{"compound": "gas-phase dissociative ionization e⁻ + AlF3(NCMe) → AlF3 + MeCN⁺ + 2 e⁻", "system": "NCMe: acetonitrile", "method": "B2GP-PLYP-D3(BJ)//ωB97X-D3(BJ)", "remark": "not checked against measurements", "thermochemical threshold energy at 0 K [eV]": 13.42}
{"compound": "gas-phase dissociative ionization e⁻ + Al(CH2SiMe3)Cl2 → Al(CH2SiMe3)Cl⁺ (rearranged) + Cl + 2 e⁻", "method": "PBE0-D3(BJ)//ωB97X-D3(BJ)", "remark": "not checked against measurements", "thermochemical threshold energy at 0 K [eV]": 11.25}
{"compound": "gas-phase electron-impact dissociative ionization e + MoCl4Br → MoCl4⁺ + Br + 2e", "method": "B2GP-PLYP-D3(BJ)//ωB97X-D3(BJ)", "remark": "not checked against measurements", "thermochemical threshold energy at 0 K [eV]": 10.11}
{"compound": "gas-phase electron-impact dissociative ionization e + AlH(CF3) → Al(CF3)⁺ + H + 2e", "method": "r2SCAN-D4//ωB97X-D3(BJ)", "remark": "not checked against measurements", "thermochemical threshold energy at 0 K [eV]": 10.53}
{"compound": "gas-phase ion-pair formation e⁻ + phenol → OPh⁺ + H⁻ + e⁻", "method": "r2SCAN-D4//ωB97X-D3(BJ)", "remark": "not checked against measurements", "thermochemical threshold energy at 0 K [eV]": 11.58}
{"compound": "the gas-phase dissociative electron attachment e⁻ + TaOCl3 → TaOCl2 + Cl⁻", "method": "CCSD(T)//ωB97X-D3(BJ)", "remark": "not checked against measurements", "thermochemical threshold energy at 0 K [eV]": 1.30}
{"compound": "electron-impact ion-pair formation from gas-phase Sn(SiH3)3 yielding rearranged Sn(SiH3)2⁺ and the SiH3⁻ anion", "method": "r2SCAN-D4//ωB97X-D3(BJ)", "remark": "not checked against measurements", "thermochemical threshold energy at 0 K [eV]": 8.01}
{"compound": "e + RhCl(OH) → OH + RhCl+ + 2e (dissociative ionization, gas phase)", "method": "PBE0-D3(BJ)//ωB97X-D3(BJ)", "remark": "not checked against measurements", "thermochemical threshold energy at 0 K [eV]": 11.89}
{"compound": "electron-induced heterolytic cleavage CH2FCHF → CH2FCH⁺ + F⁻ with isomerization of the cation in the gas phase", "system": "parent molecule: 1,2-difluoroethyl radical", "method": "PBE0-D3(BJ)//ωB97X-D3(BJ)", "remark": "not checked against measurements", "thermochemical threshold energy at 0 K [eV]": 8.92}
{"compound": "OH⁻ formation from B(OH)2 by gas-phase DEA with loss of neutral B(OH)", "method": "r2SCAN-D4//ωB97X-D3(BJ)", "remark": "not checked against measurements", "thermochemical threshold energy at 0 K [eV]": 2.86}
{"compound": "dissociative electron ionisation of an isolated AlH3(OH2) molecule giving neutral AlH2(OH2), H⁺ and 2 outgoing electrons", "method": "ωB97M-V//ωB97X-D3(BJ)", "remark": "not checked against measurements", "thermochemical threshold energy at 0 K [eV]": 17.26}
{"compound": "gas-phase dissociative electron attachment e⁻ + ZrEtCl → ZrEt + Cl⁻", "method": "B2GP-PLYP-D3(BJ)//ωB97X-D3(BJ)", "remark": "not checked against measurements; a ground state's spin is unsure", "thermochemical threshold energy at 0 K [eV]": 1.82}